Computed values

polar orthorhombic HfO<sub>2</sub> (space group Pca2<sub>1</sub>), hydrogen interstitial defect neighboring a zirconium dopant on a hafnium site, charge +1, C1 symmetry, atom: the defect's H, with 1 O, 1 Zr and 1 Hf as neighbours | r2SCAN | Einstein frequency along the stiffest axis (all other atoms fixed) 3466 1/cm | Einstein-oscillator wavenumber ν̃_E for one atom vibrating along its second-stiffest axis in an otherwise rigid lattice 944 1/cm | lowest principal Einstein frequency of the atom with the rest of the lattice held fixed 785 1/cm
a-InGaZnO (In:Ga:Zn = 10:1:1), In atom (bonded to 6 O; to 5 O without the defect; 3.76 Å from the defect) at an O vacancy (charge +2; the missing O was bonded to 2 In and 2 Zn; nearest metals Zn at 2.2 Å, In at 2.3 Å, In at 2.5 Å, Zn at 2.5 Å and In at 3.4 Å) | r2SCAN (remark: such values missed their lab check, which had only other elements; a learned potential made the glass) | C_Q(¹¹⁵In) -265 MHz | electric field gradient asymmetry parameter 0.68